Calculated properties

Formula  System  Functional  Remark  Result
clean (0001) facet of Ru  H2 adsorbed on a full inhibitor layer of 2,2,6,6-tetramethyl-3,5-heptanedione (enol) (bound by Hthd → C11H19O2* + ½ H2; 1.9 per nm²), lateral cell area: 1.57 nm²  transition-state theory on rev-vdW-DF2//r²SCAN+rVV10  r2SCAN+rVV10 missed its lab check on layers' densities and losses  Ea(molecular desorption, 250 °C) in the Arrhenius rate law 0.41 eV; 150 °C rate constant for desorption as the intact molecule, as log10(k/s⁻¹) 10.3; 250 °C rate constant for desorption as the intact molecule, as log10(k/s⁻¹) 11.2; 350 °C rate constant for desorption as the intact molecule, as log10(k/s⁻¹) 11.8; 450 °C rate constant for desorption as the intact molecule, as log10(k/s⁻¹) 12.3
SiOCH, modeled as methylated amorphous SiO2 with 2.8 Si-CH3 and 1.4 OH per nm²  bis(1-dimethylamino-2-propoxo)nickel adsorbed on a full inhibitor layer of (dimethylamino)trimethylsilane (bound by SiMe3(NMe2) + H* → SiC3H9* + C2H7N; 0.7 per nm²), lateral cell area: 1.45 nm²  transition-state theory on ωB97M-V//r²SCAN+rVV10  not checked against measurements; one patch of a glass that a learned potential made; the slab may have a lower form; with estimated vibrations  Ea(molecular desorption, 250 °C) in the Arrhenius rate law 0.89 eV; 150 °C rate constant for desorption as the intact molecule, as log10(k/s⁻¹) 8.3; 250 °C rate constant for desorption as the intact molecule, as log10(k/s⁻¹) 10.4; 350 °C rate constant for desorption as the intact molecule, as log10(k/s⁻¹) 11.8
clean (0001) facet of Co  H2O adsorbed on a full inhibitor layer of 3-hexyne (bound by hexyne → C6H9* + ½ H2; 3.4 per nm²), lateral cell area: 1.47 nm²  transition-state theory on optB88-vdW//r²SCAN+rVV10  r2SCAN+rVV10 missed its lab check on layers' densities and losses  Ea(molecular desorption, 250 °C) in the Arrhenius rate law 0.13 eV; 150 °C rate constant for desorption as the intact molecule, as log10(k/s⁻¹) 11.9; 250 °C rate constant for desorption as the intact molecule, as log10(k/s⁻¹) 12.3; 350 °C rate constant for desorption as the intact molecule, as log10(k/s⁻¹) 12.5; 450 °C rate constant for desorption as the intact molecule, as log10(k/s⁻¹) 12.6
non-crystalline HfO2 with an areal fluorine density of 6.7 atoms nm⁻²  MoO2Cl2 adsorbed, lateral cell area: 1.19 nm²  transition-state theory on r²SCAN+rVV10  not checked against measurements; includes a rearrangement of the surface; one patch of a glass that a learned potential made; the slab has a lower form  Ea(molecular desorption, 250 °C) in the Arrhenius rate law 1.39 eV; log₁₀ of the Arrhenius prefactor for desorption of the intact molecule, in s⁻¹, at 250 °C 17.9; 150 °C rate constant for desorption as the intact molecule, as log10(k/s⁻¹) 1.4; 250 °C rate constant for desorption as the intact molecule, as log10(k/s⁻¹) 4.6; 350 °C rate constant for desorption as the intact molecule, as log10(k/s⁻¹) 6.7; 450 °C rate constant for desorption as the intact molecule, as log10(k/s⁻¹) 8.2
clean (110) facet of W  pentakis(dimethylamido)tantalum adsorbed on a full inhibitor layer of aniline (bound by aniline → C6H6N* + ½ H2; 2.7 per nm²), lateral cell area: 1.48 nm²  transition-state theory on rev-vdW-DF2//r²SCAN+rVV10  not checked against measurements; with estimated vibrations  Ea(molecular desorption, 250 °C) in the Arrhenius rate law 0.78 eV; 150 °C rate constant for desorption as the intact molecule, as log10(k/s⁻¹) 10.4; 250 °C rate constant for desorption as the intact molecule, as log10(k/s⁻¹) 12.2
clean (111) facet of Pt  methoxo(methyl)bis(methylcyclopentadienyl)hafnium adsorbed, lateral cell area: 1.07 nm²  transition-state theory on optB88-vdW//r²SCAN+rVV10  not checked against measurements; its electronic state is in doubt  Ea(molecular desorption, 250 °C) in the Arrhenius rate law 1.82 eV; 150 °C rate constant for desorption as the intact molecule, as log10(k/s⁻¹) -2.5; 250 °C rate constant for desorption as the intact molecule, as log10(k/s⁻¹) 1.6; 350 °C rate constant for desorption as the intact molecule, as log10(k/s⁻¹) 4.4; 450 °C rate constant for desorption as the intact molecule, as log10(k/s⁻¹) 6.4
hydroxylated m-ZrO2(-111) with 4.5 bridging OH/nm²  MoCl5 adsorbed on a full inhibitor layer of ethanol (bound by EtOH + OH* → C2H5O* + H2O; 4.5 per nm²), less one molecule per cell,, lateral cell area: 1.33 nm²  transition-state theory on HSE06-D3(BJ)//r²SCAN+rVV10  not checked against measurements; with estimated vibrations  Ea(molecular desorption, 400 °C) in the Arrhenius rate law 1.94 eV; 250 °C rate constant for desorption as the intact molecule, as log10(k/s⁻¹) -1.0; 400 °C rate constant for desorption as the intact molecule, as log10(k/s⁻¹) 3.2; 550 °C rate constant for desorption as the intact molecule, as log10(k/s⁻¹) 5.9
Si(100)-(2×1), with one OH and one H on each dimer, and every OH on the same side of the row  RuO4 adsorbed, 1.18 nm² cell  transition-state theory on rev-vdW-DF2//r²SCAN+rVV10  not checked against measurements; a lower, reacted state exists; an electron probably moves on adsorption  Ea(molecular desorption, 250 °C) in the Arrhenius rate law 0.61 eV; 150 °C rate constant for desorption as the intact molecule, as log10(k/s⁻¹) 8.9; 250 °C rate constant for desorption as the intact molecule, as log10(k/s⁻¹) 10.3; 350 °C rate constant for desorption as the intact molecule, as log10(k/s⁻¹) 11.2; 450 °C rate constant for desorption as the intact molecule, as log10(k/s⁻¹) 11.8